Calculated properties

Task: estimate the PBEsol+SOC result for tetragonal CoNi2Pd (P4/mmm).
Answer: DOS within ~0.2 eV of E_F 1.137 states/eV per atom, largest single-site spin moment (m_max) 1.765 Bohr magnetons and maximum on-site orbital magnetic moment (absolute value) 0.078 Bohr magnetons

Q: What does HSE03 give for orthorhombic BaNiPb2 (Cmcm) (uniaxial strain ∥ [100]: +1%, transverse dimensions constant)?
A: The DOS within ~0.2 eV of E_F is 0.552 states/eV per atom, the total energy per atom referenced to zero strain is 0.633 meV/atom and the uniaxial stress (+ tensile, − compressive) is 0.677 GPa.

Q: What does rev-vdW-DF2+SOC give for tetragonal AmOBr (P4/nmm) (remark: doubtful)?
A: The DOS within ~0.2 eV of E_F is 1.201 states/eV per atom.

Q: What does r²SCAN give for trigonal Co5Pd4Ni (P3m1) ([1-100] axis strained uniaxially by -1%)?
A: The DOS within ~0.2 eV of E_F is 0.843 states/eV per atom, the spin polarization P close to the Fermi level is -68.16 % and the largest single-site spin moment (m_max) is 2.112 Bohr magnetons.

Task: estimate the HSE result for tetragonal Ni3P2 (P-4m2).
Answer: DOS within ~0.2 eV of E_F 0.408 states/eV per atom

Q: What does GGA-PBEsol give for monoclinic ordered Y2CoIn0.5Ga1.5 (Cm) (uniaxial strain ∥ [010]: +3%, transverse dimensions constant)?
A: The DOS within ~0.2 eV of E_F is 0.793 states/eV per atom, the total energy per atom referenced to zero strain is 5.409 meV/atom and the uniaxial stress (+ tensile, − compressive) is 2.715 GPa.

Q: What does r2SCAN+SOC give for W3Mo5 (Imm2)?
A: The DOS within ~0.2 eV of E_F is 0.477 states/eV per atom.

Q: What does r²SCAN give for trigonal Rh4NiCu5 (P3m1) ((0001) biaxial strain, ε = -1%)?
A: The DOS within ~0.2 eV of E_F is 0.796 states/eV per atom, the spin polarization P close to the Fermi level is -17.33 %, the largest single-site spin moment (m_max) is 0.813 Bohr magnetons, the total energy per atom referenced to zero strain is 3.292 meV/atom and the average of the two in-plane principal stresses (tension taken as positive) is -4.430 GPa.

Task: estimate the r²SCAN result for trigonal TaTi2SiC4 (P3m1) ((10-10) biaxial strain, ε = -1.5%).
Answer: DOS within ~0.2 eV of E_F 0.259 states/eV per atom, total energy per atom referenced to zero strain 5.899 meV/atom and average of the two in-plane principal stresses (tension taken as positive) -5.045 GPa

Task: estimate the MS0 result for L12 TaCo3 (+1.5% shear deformation between [001] and [110]).
Answer: DOS within ~0.2 eV of E_F 0.535 states/eV per atom, average Fermi velocity 3.228 10⁵ m/s, total energy per atom referenced to zero strain 1.631 meV/atom and tangential stress 3.008 GPa

Task: estimate the DFT-LDA result for monoclinic MoIrAu (P21/m).
Answer: DOS within ~0.2 eV of E_F 0.654 states/eV per atom

Task: estimate the GGA-PBEsol result for LiSmAg2P2 (P-3m1).
Answer: DOS within ~0.2 eV of E_F 1.637 states/eV per atom, spin polarization P close to the Fermi level 88.37 % and largest single-site spin moment (m_max) 5.298 Bohr magnetons

Task: estimate the GGA-PBEsol result for monoclinic MgSnAs2 (Cm) (remark: doubtful: it relaxed to a cell whose proportions differ from the given one's by over 8%).
Answer: DOS within ~0.2 eV of E_F 0.097 states/eV per atom

Task: estimate the GGA-PBEsol result for tetragonal Ti3VNi4 (P4/mmm).
Answer: DOS within ~0.2 eV of E_F 1.350 states/eV per atom

Q: What does WC give for monoclinic Pt2MoTeSe5 (Cm)?
A: The DOS within ~0.2 eV of E_F is 0.384 states/eV per atom.

Q: What does GGA-PBEsol give for hexagonal Ni3AuIn2 (P6/mmm) (-2.4% biaxial (0001) strain at constant perpendicular cell length)?
A: The DOS within ~0.2 eV of E_F is 0.778 states/eV per atom, the total energy per atom referenced to zero strain is 21.66 meV/atom and the average of the two in-plane principal stresses (tension taken as positive) is -9.214 GPa.